Calculated properties

GaSc2BN4 (space group P3m1), on the lattice of GaAl2BN4
functional: PBEsol
electron band mass: 0.57 m_0

Cd4ZnSe5 (space group No. 119), uniaxial [001] strain of +1.6%
functional: r2SCAN
electron band mass: 0.10 m_0

1T-SnSSe
functional: LDA
electron band mass: 0.28 m_0

CaGa4O7 (space group No. 15), ε_biax = +2% in the (001) plane, all other strains zero
functional: PBE
electron band mass: 0.35 m_0

Lu2GaAlO6 (space group No. 146)
functional: PBE
electron band mass: 0.35 m_0

GaAl3N4 (space group No. 6), -1% isotropic strain within the (010) plane
functional: PBE+D4
electron band mass: 0.28 m_0

CuBiSeCl2 (space group Cmcm), on the lattice of CuBiSCl2
functional: rev-vdW-DF2
electron band mass: 0.37 m_0

MgZnO2 (space group P3m1), +1% biaxial strain in the (0001) plane
functional: PW91
electron band mass: 0.25 m_0

Y6ScInN8 (space group No. 166)
functional: PBEsol
electron band mass: 0.27 m_0

cubic SrTiO3 (space group No. 221), ε_biax = +1.5% in the (001) plane, all other strains zero
functional: r2SCAN
electron band mass: 0.63 m_0
experiment: SrTiO3 (Pm-3m): electron mass 1.3 m_e (density-of-states, degenerate n-type, Schottky barrier tunnelling)

Zn2SnGeO6 (space group No. 146), +0.75% isotropic strain within the (10-10) plane
functional: PBEsol
electron band mass: 0.20 m_0

O3-NaCoO2 (space group R-3m), at 10 GPa
functional: SCAN
remark: doubtful
electron band mass: 1.22 m_0